- Ga4PAs3 (Pmm2), neutral As vacancy (site 2 of 2), 32-atom cell: DFT-PBEsol (remark: doubtful) net spin moment of the cell 0.083 μB, largest spin moment on one atom 0.006 μB
- MgI<sub>2</sub>O<sub>6</sub> (P2<sub>1</sub>), F<sub>O</sub> (site 1 of 6), 8.33% F-doped: DFT-PBE net spin moment of the cell 1 μB
- marcasite-type RuAs<sub>2</sub> (Pnnm), Ir<sub>Ru</sub>, 1 out of 8: DFT-PBEsol (remark: doubtful) net spin moment of the cell 0.323 μB, largest spin moment on one atom 0.058 μB
- GaP, neutral V<sub>P</sub>, 32-atom supercell: PBE+D3(BJ) (remark: doubtful) net spin moment of the cell 0.331 μB, largest spin moment on one atom 0.040 μB
- Cd<sub>3</sub>TeS<sub>2</sub> (Cm), Sb<sub>Te</sub>, 1 out of 6: DFT-r2SCAN net spin moment of the cell 0.996 μB, largest spin moment on one atom 0.248 μB
- Al<sub>3</sub>PAs<sub>2</sub> (P3m1), neutral V<sub>P</sub> (site 1 of 2), 36-atom supercell: DFT (LDA) (remark: doubtful) net spin moment of the cell 0.249 μB, largest spin moment on one atom 0.015 μB
- calcite-type FeBO<sub>3</sub> (R-3c), Si<sub>B</sub>, 25% Si-doped: DFT-r2SCAN (remark: not the ground state) net spin moment of the cell 19 μB, largest spin moment on one atom 4.121 μB
- Ti<sub>2</sub>SrBaO<sub>6</sub> (P4mm), N<sub>O</sub> (site 4 of 4), 16.7% N-doped: DFT-PBEsol net spin moment of the cell 1 μB, largest spin moment on one atom 0.471 μB
- ZnMgO<sub>2</sub> (Pmmm), Au<sub>Mg</sub> (site 1 of 2), 1 out of 12: DFT-PBEsol net spin moment of the cell 0.999 μB, largest spin moment on one atom 0.451 μB
- AlGaN<sub>2</sub> (R-3m), C<sub>N</sub>, 12.5% C-doped: DFT-PBEsol (remark: doubtful) net spin moment of the cell 0.224 μB, largest spin moment on one atom 0.090 μB
- V<sub>4</sub>AgLuO<sub>12</sub> (P-1), neutral v<sub>O</sub> (site 6 of 6), 36-atom supercell: PBE+U net spin moment of the cell 2 μB, largest spin moment on one atom 1.869 μB
- AlGaInN<sub>3</sub> (P3m1), neutral V<sub>N</sub> (next to 3 Al and 1 In), 36-atom supercell: DFT-PBE (remark: doubtful: the moment doesn't fit the electron count, so bands are partly filled on this k-mesh) net spin moment of the cell 0.520 μB, largest spin moment on one atom 0.027 μB